| Formula | Symmetry | Case | Method | Result |
|---|---|---|---|---|
| Cd5HgS3Te3 | No. 8 | -0.8% equibiaxial strain in (001) | HLE17 | conduction-band effective mass 0.14 m₀ |
| B6As5Sb | No. 8 | +2% equibiaxial strain in (001), other strain components zero | GFN1-xTB (tight binding) | hole effective mass mh* harmonically averaged over directions 0.217 m₀; E_strain 11.87 meV/atom; average in-plane stress (σxx + σyy)/2 (tensile > 0) 6.655 GPa |